Calculated properties

Crystal & Symmetry & Functional & Result \\
\hline
NiGe4 & P4/mmm & r²SCAN+rVV10 & Ge quadrupolar coupling constant C_Q (absolute value) 25.6 MHz; Ge NQR frequency ν_NQR (highest line) 4.24 MHz \\
RbGa(SeO4)2 & C2/m & r2SCAN & Ga quadrupolar coupling constant C_Q (absolute value) 5.79 MHz; Ga NQR frequency ν_NQR (highest line) 3.18 MHz; EFG V_zz (Se) -5.96 ×10²¹ V/m²; (V_xx − V_yy)/V_zz at the Se site 0.32 \\
ZrCu4Al & P6/mmm & r2SCAN & Cu quadrupolar coupling constant C_Q (absolute value) 22.7 MHz; Cu NQR frequency ν_NQR (highest line) 11.3 MHz; EFG V_zz (Al) -2.74 ×10²¹ V/m²; (V_xx − V_yy)/V_zz at the Al site 0.00; Al quadrupolar coupling constant C_Q (absolute value) 9.72 MHz; Al NQR frequency ν_NQR (highest line) 2.92 MHz \\
BaMg2ZnGe & I4mm & r2SCAN & Mg quadrupolar coupling constant C_Q (absolute value) 4.34 MHz; Mg NQR frequency ν_NQR (highest line) 1.28 MHz; EFG V_zz (Zn) -3.36 ×10²¹ V/m²; (V_xx − V_yy)/V_zz at the Zn site 0.00; Zn quadrupolar coupling constant C_Q (absolute value) 9.92 MHz; Zn NQR frequency ν_NQR (highest line) 2.98 MHz \\
Y4CuGa & C2/c & r2SCAN & Ga quadrupolar coupling constant C_Q (absolute value) 27.6 MHz; Ga NQR frequency ν_NQR (highest line) 13.8 MHz \\
SrCaFeO4 & I4mm & r²SCAN+U & Ca quadrupolar coupling constant C_Q (absolute value) 1.70 MHz; Ca NQR frequency ν_NQR (highest line) 0.365 MHz; EFG V_zz (Fe) -0.91 ×10²¹ V/m²; (V_xx − V_yy)/V_zz at the Fe site 0.00 \\
SO2Cl2 (sulfuryl chloride) & Fdd2 & r²SCAN+rVV10 & Cl quadrupolar coupling constant C_Q (absolute value) 74.9 MHz; Cl NQR frequency ν_NQR (highest line) 37.5 MHz; EFG V_zz (O) 11.8 ×10²¹ V/m²; (V_xx − V_yy)/V_zz at the O site 0.14; O quadrupolar coupling constant C_Q (absolute value) 7.31 MHz; O NQR frequency ν_NQR (highest line) 2.18 MHz \\
Sc6ZnBi2 & P-62m & r2SCAN & Bi quadrupolar coupling constant C_Q (absolute value) 38.1 MHz; Bi NQR frequency ν_NQR (highest line) 6.36 MHz \\
Cs2Rb2CdAs2 & R-3m & r²SCAN+rVV10 & Rb quadrupolar coupling constant C_Q (absolute value) 22.4 MHz; Rb NQR frequency ν_NQR (highest line) 11.2 MHz; EFG V_zz (Cd) -30.1 ×10²¹ V/m²; (V_xx − V_yy)/V_zz at the Cd site 0.00; EFG V_zz (As) 10.2 ×10²¹ V/m²; (V_xx − V_yy)/V_zz at the As site 0.00 \\
Sr2Mg3InSn4 & P-4m2 & r2SCAN & In quadrupolar coupling constant C_Q (absolute value) 55.0 MHz; In NQR frequency ν_NQR (highest line) 9.17 MHz \\
C12H14Cl2N2O8 & P-1 & r²SCAN+rVV10 & Cl quadrupolar coupling constant C_Q (absolute value) 0.755 MHz; Cl NQR frequency ν_NQR (highest line) 0.396 MHz \\
CaZn17Al & R3m & r2SCAN & Al quadrupolar coupling constant C_Q (absolute value) 2.18 MHz; Al NQR frequency ν_NQR (highest line) 0.653 MHz \\
GeVO4 & I41md & r²SCAN+U & V quadrupolar coupling constant C_Q (absolute value) 6.75 MHz; V NQR frequency ν_NQR (highest line) 1.42 MHz \\
V2CrIrN & P4/mmm & r2SCAN & Cr quadrupolar coupling constant C_Q (absolute value) 13.1 MHz; Cr NQR frequency ν_NQR (highest line) 6.76 MHz; EFG V_zz (N) 0.81 ×10²¹ V/m²; (V_xx − V_yy)/V_zz at the N site 0.26; N quadrupolar coupling constant C_Q (absolute value) 0.403 MHz; N NQR frequency ν_NQR (highest line) 0.329 MHz \\
TaCrSi & Pnma & r2SCAN & Cr quadrupolar coupling constant C_Q (absolute value) 8.79 MHz; Cr NQR frequency ν_NQR (highest line) 4.45 MHz; EFG V_zz (Si) -0.71 ×10²¹ V/m²; (V_xx − V_yy)/V_zz at the Si site 0.92 \\
ZnVAsO6 & P-31c & r2SCAN & V quadrupolar coupling constant C_Q (absolute value) 3.22 MHz; V NQR frequency ν_NQR (highest line) 0.689 MHz; EFG V_zz (As) 0.24 ×10²¹ V/m²; (V_xx − V_yy)/V_zz at the As site 0.00; As quadrupolar coupling constant C_Q (absolute value) 1.78 MHz; As NQR frequency ν_NQR (highest line) 0.889 MHz \\